Formula	System	Method	Remark	Fermi contact term of the ¹¹⁹Sn hyperfine interaction [MHz]	Axial component b of the tin-119 hyperfine tensor (A∥ = A_iso + 2b) [MHz]
tetragonal rutile SnO₂	point defect Si_{Sn}, charge +1, spin 1/2, about C2v symmetry, nucleus: Sn with 6 O at 2.06 to 2.11 Å, 4.85 Å from the atom with the most spin	r²SCAN on HSE06 geometries	the isotropic part lacks core polarization	12.3	0.40